{"compound": "a-In-Zn-O (cation ratio In:Zn = 2:1)", "system": "Zn atom (bonded to 4 O; to 5 O without the defect; 2.29 Å from the defect) at an O vacancy holding two H (charge 0; as two H on metals; the missing O was bonded to 2 In and 2 Zn; nearest metals In at 2.1 Å, Zn at 2.2 Å, Zn at 2.3 Å, In at 2.3 Å and Zn at 3.3 Å)", "method": "LAK on r²SCAN geometries", "remark": "such values missed their lab check; a learned potential made the glass", "⁶⁷Zn quadrupolar coupling constant C_Q [MHz]": 25.7}
{"compound": "amorphous In-Ga-Zn oxide (In:Ga:Zn = 1:1:4)", "system": "Zn atom (bonded to 4 O; 3.80 Å from the defect) at an O vacancy holding two H (charge 0; as two H on metals; the missing O was bonded to 2 Ga and 1 Zn; nearest metals Zn at 1.9 Å, Ga at 1.9 Å, Ga at 2.1 Å, Ga at 3.0 Å and Ga at 3.1 Å)", "method": "r²SCAN", "remark": "such values missed their lab check; a learned potential made the glass; includes a lasting rearrangement of the glass", "⁶⁷Zn quadrupolar coupling constant C_Q [MHz]": 15.2, "quadrupolar asymmetry parameter η_Q": 0.89}